Formula, System, Functional, Remark, Result
unsupported 2-cation-layer (111) slab cleaved from ferroelectric o-HfO2 (Pca21), "polar axis along c, 4 × (O → 2 F) per face per 45 Å² cell, face polarity as cut", r²SCAN+rVV10, "not checked against measurements; the film left that phase as it relaxed, and what it became depends on the search; the phase may yet survive in DFT", "d_1,2 (cation layers numbered from the P+ surface) 3.223 Å"
a free-standing (101) film of 3 cation layers cut from tetragonal (P42/nmc) ZrO2, "indexed on a 3.6 × 3.6 × 5.2 Å cell, with 4 × (O replaced by 2 F) on each face per 45 Å² cell", r²SCAN+rVV10, not checked against measurements; it may have no barrier to the lower form; only metastable, "interlayer spacing between cation layers 1 and 2 (numbered from the surface, averaged over both faces) 2.979 Å"